{"compound": "cubic BaZrO3", "system": "-3% biaxial strain parallel to (110)", "method": "HSE06 hybrid DFT", "electron effective mass [m_e]": 0.47}
{"compound": "YGaN2", "space_group": "C2/m", "method": "r2SCAN meta-GGA", "electron effective mass [m_e]": 0.44}
{"compound": "Ge2H4O2SSe", "space_group": "Pc", "system": "under 1 GPa", "method": "r2SCAN+D3(BJ)", "electron effective mass [m_e]": 0.81}
{"compound": "elpasolite Cs2NaYBr6", "space_group": "Fm-3m", "system": "-0.8% biaxial strain parallel to (001)", "method": "BLYP", "remark": "doubtful", "electron effective mass [m_e]": 1.59}
{"compound": "AlGa3O6", "space_group": "R3", "system": "+1% biaxial strain parallel to (0001)", "method": "GLLB-SC", "electron effective mass [m_e]": 0.32}
{"compound": "Ga3Se2S", "space_group": "P3m1", "system": "+0.75% biaxial strain parallel to (0001)", "method": "TASK", "remark": "doubtful: the cell may not be fully relaxed", "electron effective mass [m_e]": 0.30}
{"compound": "Y2Si2O7", "space_group": "Fd-3m", "method": "BLYP", "electron effective mass [m_e]": 0.38}
{"compound": "Bi2Ge3O9", "space_group": "P63/m", "system": "-2.4% biaxial strain parallel to (11-20)", "method": "r2SCAN+D3(BJ)", "electron effective mass [m_e]": 1.05}
{"compound": "Mg2Pb2S2TeSe", "space_group": "Pm", "method": "r2SCAN meta-GGA", "electron effective mass [m_e]": 0.53}
{"compound": "Zn3S2Se", "space_group": "P-4m2", "method": "GLLB-SC", "electron effective mass [m_e]": 0.17}
{"compound": "Ag2CdSiS2Se2", "space_group": "C2", "system": "+1.6% biaxial strain parallel to (001)", "method": "DFT (PBEsol)", "electron effective mass [m_e]": 0.12}
{"compound": "MgHg2Zn2Te5", "space_group": "R3m", "system": "R3m configuration, 36% heteroatomic pairs", "method": "r2SCAN meta-GGA", "electron effective mass [m_e]": 0.06}
{"compound": "PbIn2SnO6", "space_group": "R-3", "method": "HSE06 hybrid DFT", "electron effective mass [m_e]": 0.30}
{"compound": "Zn2Ti2SnO8", "space_group": "C2/m", "method": "r2SCAN+rVV10", "electron effective mass [m_e]": 1.17}
{"compound": "PbS", "space_group": "P63mc", "experimental value": "PbS (halite, Fm-3m): electron mass 0.16 m_e (density-of-states)", "method": "rev-vdW-DF2", "remark": "doubtful: the gap is so narrow that the bands may be inverted", "electron effective mass [m_e]": 0.15}
{"compound": "Mg6Te5Se", "space_group": "C2/m", "method": "LAK", "remark": "doubtful", "electron effective mass [m_e]": 0.23}
{"compound": "C6H20Cl2N2O10", "space_group": "C2/c", "method": "rVV10", "electron effective mass [m_e]": 1.17}
{"compound": "RbRhS2", "space_group": "R3m", "method": "r2SCAN meta-GGA", "electron effective mass [m_e]": 0.46}
{"compound": "Cd2AlIn3Se8", "space_group": "R-3m", "method": "r2SCAN+rVV10", "electron effective mass [m_e]": 0.08}
{"compound": "ZrTiO4", "space_group": "P-421m", "system": "+1% [001] uniaxial strain", "method": "TASK", "remark": "doubtful", "electron effective mass [m_e]": 4.19}
{"compound": "Al4ZrGeO10", "space_group": "Amm2", "method": "r2SCAN meta-GGA", "electron effective mass [m_e]": 0.56}
{"compound": "Ge2Bi2Se5", "system": "free-standing 2D crystal, under an in-plane biaxial strain of +0.5%", "method": "HSE06 hybrid DFT", "electron effective mass [m_e]": 0.13}
{"compound": "C8H6Se2", "space_group": "P21/c", "system": "at 2 GPa", "method": "rVV10", "remark": "doubtful: two programs disagree under rVV10", "electron effective mass [m_e]": 1.70}
{"compound": "Br", "space_group": "I-43m", "method": "GLLB-SC", "electron effective mass [m_e]": 0.92}